Mg4Pt3Cd (P4/mmm) by PET-OMat-S (machine-learned potential) => volume 17.0 Å³/atom